[PET-MAD-S 1.6 (machine-learned potential)] Au3VS2Te2 in Cmm2, No. 35: VRH shear modulus G = 14.87 GPa, Hill Young's modulus E_H = 39.25 GPa, Poisson's ratio (Voigt–Reuss–Hill average) = 0.320, longitudinal wave speed c_L in a polycrystal = 2.750 km s⁻¹, polycrystalline transverse sound velocity = 1.415 km s⁻¹, Debye temperature Θ_D from the average sound velocity = 157.5 K
[MACE-MPA-0 (machine-learned potential)] ZnPtO3 in R3c, No. 161: VRH shear modulus G = 62.19 GPa, Hill Young's modulus E_H = 168.1 GPa, c11 = 297.0 GPa, c12 = 167.1 GPa, c13 = 148.8 GPa, c33 = 211.5 GPa
[PET-OMat-S (machine-learned potential)] Ca2Rh3Pd in R-3m: VRH shear modulus G = 54.38 GPa, Hill Young's modulus E_H = 141.2 GPa, c11 = 192.7 GPa, c12 = 87.56 GPa, c13 = 71.60 GPa, c33 = 200.8 GPa
[PET-OMat-S (machine-learned potential)] Hf2CrRh in P4/mmm: VRH shear modulus G = 62.45 GPa, Hill Young's modulus E_H = 165.1 GPa, c11 = 225.4 GPa, c12 = 124.6 GPa, c13 = 112.8 GPa, c33 = 240.0 GPa
[PET-OMAD-S (machine-learned potential)] RbZnLuBr6 in P312, No. 149: VRH shear modulus G = 5.21 GPa, Hill Young's modulus E_H = 14.02 GPa, c11 = 30.39 GPa, c12 = 15.18 GPa, c13 = 11.75 GPa, c33 = 14.02 GPa
[SevenNet-0 (machine-learned potential)] AgCuAl in P-6m2, No. 187: VRH shear modulus G = 22.56 GPa, Hill Young's modulus E_H = 63.40 GPa, c11 = 159.4 GPa, c12 = 106.0 GPa, c13 = 81.59 GPa, c33 = 148.2 GPa
[PET-OMat-S (machine-learned potential)] Ta10MoW in P-1, No. 2: VRH shear modulus G = 41.63 GPa, Hill Young's modulus E_H = 116.6 GPa, highest Γ-point phonon frequency of the simulation cell = 191.8 1/cm, mixing energy relative to Ta5Mo and Ta5W in the C2/m structure = -0.166 meV per atom, Poisson's ratio (Voigt–Reuss–Hill average) = 0.400, longitudinal wave speed c_L in a polycrystal = 3.933 km s⁻¹
[SevenNet-0 (machine-learned potential)] Zr2Nb2CN in P2/m, No. 10: VRH shear modulus G = 52.39 GPa, Hill Young's modulus E_H = 142.2 GPa, Poisson's ratio (Voigt–Reuss–Hill average) = 0.357, longitudinal wave speed c_L in a polycrystal = 5.762 km s⁻¹, polycrystalline transverse sound velocity = 2.715 km s⁻¹, Debye temperature Θ_D from the average sound velocity = 366.0 K